Crystal; Symmetry; Case; Functional; Remark; Result
SrCuGe; P2₁3; -; mTASK; doubtful: the average over energy may be far from the value at the Fermi level itself, and can even change the other way; density of electronic states g(E) within roughly 0.4 eV on either side of the Fermi level 0.408 states/eV per atom
Y₆In₂CO; Fm3̄m; -; HISS; -; density of electronic states g(E) within roughly 0.4 eV on either side of the Fermi level 0.373 states/eV per atom
A15 Nb3Si; Pm-3n; Mn substituting for Nb, 1 in 24; r2SCAN; -; density of electronic states g(E) within roughly 0.4 eV on either side of the Fermi level 0.975 states/eV per atom
Be₁₇Ta₂; R3̄m; neutral V_Be defect (10-fold site), 38-atom simulation cell; r2SCAN; -; density of electronic states g(E) within roughly 0.4 eV on either side of the Fermi level 0.183 states/eV per atom
Mo3VS6Se2; P-6m2; -; rVV10; doubtful: the moment doesn't fit the electron count, so bands are partly filled on this k-mesh; "density of electronic states g(E) within roughly 0.4 eV on either side of the Fermi level 0.127 states/eV per atom; spin polarization near EF -10.28 %; largest local magnetic moment (spin contribution) 0.881 Bohr magnetons"
Ba₄GeP; Fddd; Si_Ge defect, 1 out of 4; r2SCAN; -; density of electronic states g(E) within roughly 0.4 eV on either side of the Fermi level 0.522 states/eV per atom
IrPt₂S₆; C2/m; neutral V_S defect (next to 3 Pt), 27-atom simulation cell; LDA; -; density of electronic states g(E) within roughly 0.4 eV on either side of the Fermi level 0.421 states/eV per atom
Mo3Ir; Pm-3n; -; BEEF-vdW; -; density of electronic states g(E) within roughly 0.4 eV on either side of the Fermi level 1.147 states/eV per atom